Within r²SCAN+D3(BJ)-ATM, In₂B₂PAs₃(0 1 0) surface (space group Cm, monoclinic) (9.3 Å slab) is found to have a specific surface energy of 0.39 J m⁻².

In₃Bi₂SbS₆ (space group Cm, monoclinic) was studied in r²SCAN+rVV10, where its average volume per atom equals 26.7 Å3/atom.

TiRh₂(0 1 0) surface (space group Cmmm, orthorhombic) (11.8 Å slab) was studied in r²SCAN+SOC, where its theoretical bandgap energy equals 0.00 eV.

Pd₅PtB₄ (space group C2, monoclinic) was studied in HSE06 hybrid DFT, where its density of states N(E) averaged over approximately EF ± 0.4 eV equals 0.109 states/eV per atom and its ΔE_mix vs. R3̄c Pt₃B₂ and R3̄c Pd₃B₂ equals -12.85 meV atom⁻¹.